First-principles data

Crystal, Space group, measured, Theory, Remark, Result
AlCr2, I4/mmm, Néel temperature = 598 K, r²SCAN, "With all its spins parallel, the crystal lies 279 meV per spin above this order in r2SCAN, which is far less than in the model. So its spins don't follow the model, and none of these values can be relied on; may be wrong, to judge by measurements", TN 2340 K; mean-field transition temperature TMF 3330 K; Curie–Weiss temperature -2730 K; spin-wave bandwidth 728 meV; largest spin-wave velocity 160 km s⁻¹
Na5GeP3, P2_1/c, -, r²SCAN, -, ΔE_hull 0.0 meV/atom; crystal binding energy relative to isolated atoms 2.64 eV per atom; mass density 2.42 g cm⁻³
Ag3LaCa, Cmcm, -, r²SCAN, -, 5d orbital population per La atom (occupied states) 2.2; centre of gravity of the occupied La 5d states with respect to the Fermi energy -2.04 eV; 4f orbital population per La atom (occupied states) 0.1; centre of gravity of the occupied La 4f states with respect to the Fermi energy -1.79 eV; 4d orbital population per Ag atom (occupied states) 9.8; centre of gravity of the occupied Ag 4d states with respect to the Fermi energy -5.10 eV
Rh6Fe5Ge, P2/m, -, r²SCAN, -, 4p orbital population per Ge atom (occupied states) 2.9; centre of gravity of the occupied Ge 4p states with respect to the Fermi energy -4.87 eV
Rb5AuOBr2, Cmcm, -, r2SCAN+rVV10, -, shortest Rb–O bond length 2.66 Å; shortest Rb–Au bond length 3.25 Å; shortest Rb–Br bond length 3.45 Å
ordered TiGa1.5Al1.5, Pmmm, -, r²SCAN, -, worst-axis resistivity scaling figure of merit ρ0 × λ 11.2 ×10⁻¹⁶ Ω m²
UBa2O2N2, I4/mmm, -, r2SCAN shifted to the HSE06 gap, -, no(589 nm) 3.10; index of refraction for c-polarized light (589 nm) 2.35
Ta2YRb3O8, P-3m1, -, r2SCAN + spin-orbit coupling, -, spin-splitting energy ΔE (VB) 0.00 meV; valence-band linear Rashba/Dresselhaus spin-splitting coefficient 0.00 eV Å; spin-splitting energy ΔE (CB) 0.00 meV; k-linear conduction-band spin-splitting coefficient 0.00 eV Å